Computed values

Q: What does hybrid DFT (HSE06) give for BeSi4O9 in P-1 (carriers: electrons)?
A: The minimum vertical separation between the two lowest conduction bands near the CBM (HSE06, up to 5 eV) is 1.60 eV.

Q: What does DFT (r2SCAN) give for the (01-18) surface of SnTe3 in R-3m?
A: The surface energy per unit area is 0.05 J m-2.

Q: What does DFT (r2SCAN) give for TiMnFeCo in F-43m?
A: The bulk modulus K is 126 GPa.

Task: estimate the DFT (r2SCAN) result for Ba8Ru7O24 in P-3m1.
Answer: mass density 6.70 g/cm3 and atomization energy per atom 5.36 eV atom⁻¹

Task: estimate the DFT (r2SCAN) result for Ti3C2N in Immm.
Answer: volume 9.9 Å³ per atom

Q: What does DFT (r2SCAN) give for Li8Th3ZrTe12 in P2?
A: The enthalpy of formation is -1.26 eV atom⁻¹.

Q: What does DFT (r2SCAN) give for TaMnCo2 in Fm-3m?
A: The bulk modulus K is 204 GPa.

Q: What does PBE0 give for Rb4Hf2B7N7F12 in P3?
A: The electronic band gap at the PBE0 level is 6.42 eV.

Q: What does DFT (r2SCAN) give for a (11-22)-oriented surface of Sc4Cu7Be in P-3m1?
A: The surface energy per unit area is 1.61 J m-2.

Task: estimate the r²SCAN+rVV10 result for Ti2SbTe2 in P63/mmc.
Answer: enthalpy of formation -0.72 eV atom⁻¹

Task: estimate the r²SCAN+U result for GaCrO4 in Cmcm.
Answer: largest atomic magnetic moment 0.80 Bohr magnetons, net magnetization 0.00 T and energy by which FM order is favored over the best competing order -2 meV per magnetic atom

Q: What does DFT (r2SCAN) give for ordered In0.5Ga0.5N in P3m1?
A: The shear modulus of elasticity is 73 GPa and the Young modulus is 191 GPa.